Q: What does PBEsol give for a neutral S-on-Se antisite (S(Se)) (site 2 of 2) in trigonal ordered CdS0.5Se0.5 in P3m1, no. 156 (32-atom cell, μi = μi(pure element))?
A: The defect formation energy is -0.14 eV.

Task: estimate the r2SCAN result for a neutral Se vacancy (site 5 of 5) in MgCdZn3Se5 in Imm2 (30-atom cell, from the pure elements).
Answer: defect formation energy 3.68 eV

Q: What does PBEsol give for neutral interstitial Ga (Ga(i)) in hexagonal InGaO3 (30-atom cell, μi = μi(pure element))?
A: The defect formation energy is 4.14 eV.

Task: estimate the LDA result for a neutral Rb vacancy defect (Vac(Rb)) in hexagonal rubidium nickel chloride in P63/mmc, no. 194 (30-atom cell, μi = μi(pure element)) (remark: doubtful: it includes the strain energy of another functional's geometry).
Answer: defect formation energy 4.03 eV

Q: What does PBE give for a neutral Zr vacancy defect (Vac(Zr)) in tetragonal ordered Hf0.75Zr0.25O2 in P-4m2, no. 115 (48-atom cell, μi = μi(pure element)) (remark: doubtful)?
A: The defect formation energy is 15.90 eV.

Q: What does PBEsol give for a neutral S vacancy defect (Vac(S)) (site 2 of 2) in 4H-zinc sulphide in P63mc, no. 186 (in the zinc-rich limit, using a cell of 32 atoms)?
A: The defect formation energy is 2.15 eV.

Task: estimate the r2SCAN result for neutral O in an interstitial position (O(i)) in monoclinic ordered Sn0.1Ge0.9 in Cm, no. 8 (in the tin-rich limit, using a cell of 30 atoms) (remark: doubtful: it includes the strain energy of another functional's geometry).
Answer: defect formation energy -1.54 eV

Task: estimate the LDA result for a neutral Co vacancy (site 2 of 2) in Co3NiSi8 in C2/m (36-atom cell, from the pure elements) (remark: doubtful: it includes the strain energy of another functional's geometry).
Answer: defect formation energy 2.87 eV

Q: What does rev-vdW-DF2 give for neutral Cu in an interstitial position (Cu(i)) in trigonal ordered W0.5Mo0.5SSe in P3m1, no. 156 (24-atom cell, μi = μi(pure element))?
A: The defect formation energy is 1.20 eV.

Task: estimate the PBEsol result for a neutral Ti vacancy defect (Vac(Ti)) (site 1 of 3) in tetragonal Ba2SrTi3O9 in P4mm, no. 99 (30-atom cell, μi = μi(pure element)).
Answer: defect formation energy 15.16 eV

Q: What does PBE give for a neutral Al vacancy defect (Vac(Al)) (6-fold site) in theta-aluminum oxide (in the aluminum-rich limit, using a cell of 30 atoms)?
A: The defect formation energy is 12.17 eV.

Task: estimate the PBE result for a neutral S-on-Mo antisite (S(Mo)) (next to 6 S) in trigonal ordered W0.5Mo0.5S1.5Se0.5 in P3m1, no. 156 (36-atom cell, μi = μi(pure element)) (remark: doubtful: it includes the strain energy of another functional's geometry).
Answer: defect formation energy 6.06 eV

Task: estimate the SevenNet-0+D3(BJ) (machine-learned potential) result for a neutral O vacancy defect (Vac(O)) (site 2 of 4) in orthorhombic ordered Mg2Hf0.5Ti0.5O4 in P2221, no. 17 (28-atom cell, μi = μi(pure element)).
Answer: defect formation energy 7.11 eV

Q: What does PBEsol give for a neutral Si vacancy defect (Vac(Si)) (site 3 of 9) in monoclinic ordered Ge0.25Si0.75 in Pm, no. 6 (in the silicon-rich limit, using a cell of 24 atoms)?
A: The defect formation energy is 2.71 eV.

Q: What does MACE-MPA-0 (machine-learned potential) give for a neutral Si vacancy (4-fold site) in Ge3Si3N8 in Imm2 (28-atom cell, from the pure elements)?
A: The defect formation energy is 7.98 eV.

Task: estimate the PBE result for a neutral Al vacancy defect (Vac(Al)) in rhombohedral ordered ScGa0.5Al0.5O3 in R3, no. 146 (40-atom cell, μi = μi(pure element)) (remark: doubtful: it includes the strain energy of another functional's geometry).
Answer: defect formation energy 12.28 eV

Q: What does PBEsol give for a neutral In vacancy defect (Vac(In)) in trigonal TaInSe2 in P3m1, no. 156 (36-atom cell, μi = μi(pure element))?
A: The defect formation energy is 0.75 eV.

Task: estimate the r2SCAN+rVV10 result for a neutral Se vacancy defect (Vac(Se)) (site 5 of 6) in monoclinic ordered Sb2Se1.5Te1.5 in Pm, no. 6 (40-atom cell, μi = μi(pure element)) (remark: doubtful: it includes the strain energy of another functional's geometry).
Answer: defect formation energy 1.57 eV

Q: What does SevenNet-l3i5 (machine-learned potential) give for neutral interstitial S (S(i)) in trigonal GeSSe in P3m1, no. 156 (24-atom cell, μi = μi(pure element)) (remark: doubtful: it includes the strain energy of another functional's geometry)?
A: The defect formation energy is 1.34 eV.

Task: estimate the PET-OMat-S (machine-learned potential) result for a neutral Al-on-Co antisite (Al(Co)) (6-fold site) in hexagonal Co2Al5 in P63/mmc, no. 194 (in the cobalt-rich limit, using a cell of 28 atoms).
Answer: defect formation energy 3.94 eV

Task: estimate the PET-OMAD-S (machine-learned potential) result for a neutral vacancy (Vac(Sb)) in rhombohedral antimony (32-atom cell, μi = μi(pure element)).
Answer: defect formation energy 1.27 eV
Measurements on Sb (rhombohedral, R-3m) find a vacancy formation energy of 1.4 eV.

Q: What does PBE give for a neutral O vacancy defect (Vac(O)) (next to 2 Ru) in tetragonal Sr2TiRuO6 in P4/mmm, no. 123 (30-atom cell, μi = μi(pure element))?
A: The defect formation energy is 4.00 eV.

Task: estimate the r2SCAN+D3(BJ) result for a neutral B vacancy defect (Vac(B)) in rhombohedral RbBe2BO3F2 in R32, no. 155 (36-atom cell, μi = μi(pure element)).
Answer: defect formation energy 12.22 eV

Task: estimate the PBEsol result for a neutral Mg vacancy (site 4 of 4) in Mg6GaSb in Pmm2 (32-atom cell, from the pure elements) (remark: doubtful).
Answer: defect formation energy 0.41 eV

Task: estimate the LDA result for a neutral Ta vacancy defect (Vac(Ta)) in orthorhombic HfTa2Ge6 in C222, no. 21 (36-atom cell, μi = μi(pure element)) (remark: doubtful: it includes the strain energy of another functional's geometry).
Answer: defect formation energy 2.83 eV

Task: estimate the LDA result for a neutral Mo vacancy defect (Vac(Mo)) (next to 1 Se and 5 Te) in monoclinic MoSeTe in Cm, no. 8 (24-atom cell, μi = μi(pure element)) (remark: doubtful: it includes the strain energy of another functional's geometry).
Answer: defect formation energy 3.43 eV

Q: What does LDA give for a neutral Mg vacancy defect (Vac(Mg)) in trigonal MgAl2 in P-3m1, no. 164 (in the aluminum-rich limit, using a cell of 27 atoms)?
A: The defect formation energy is 0.86 eV.

Q: What does PET-MAD-S 1.6 (machine-learned potential) give for neutral interstitial S (S(i)) in rhombohedral LiSbS3 in R3c, no. 161 (30-atom cell, μi = μi(pure element))?
A: The defect formation energy is -0.12 eV.

Task: estimate the PW91 result for a neutral Mo vacancy defect (Vac(Mo)) (site 2 of 2) in hexagonal TiMo3N4 in P-6m2, no. 187 (32-atom cell, μi = μi(pure element)) (remark: doubtful: it includes the strain energy of another functional's geometry).
Answer: defect formation energy 0.98 eV

Q: What does PBE give for a neutral N vacancy defect (Vac(N)) (next to 2 Ta and 4 Ti) in tetragonal Ti3Ta3C4N2 in P4mm, no. 99 (48-atom cell, μi = μi(pure element))?
A: The defect formation energy is 1.95 eV.

Q: What does PBE give for a neutral Pt-on-Mn antisite (Pt(Mn)) in L10 PtMn (in the platinum-rich limit, using a cell of 32 atoms)?
A: The defect formation energy is -0.44 eV.

Task: estimate the LDA result for neutral H in an interstitial position (H(i)) in tetragonal YNi2Ge2 in I4/mmm, no. 139 (25-atom cell, μi = μi(pure element)) (remark: doubtful: it includes the strain energy of another functional's geometry).
Answer: defect formation energy -0.26 eV